Rh5AgP (P4/mmm) | revTPSS (remark: doubtful: it includes the strain energy of another functional's geometry) | E_form -0.07 eV/atom
LuAgO₂ (P6₃/mmc, #194), +3.38% [0001]/[11̄00] shear strain | PBEsol | conduction-band effective mass 0.50 m₀
SnGe2Si2 (Imm2) | HSE06 | theoretical minimum vertical band gap 0.595 eV
CsAgPtF₆ (P312, #149) | PET-MAD-S 1.6 (machine-learned potential) | mean atomic volume 21.4 Å3/atom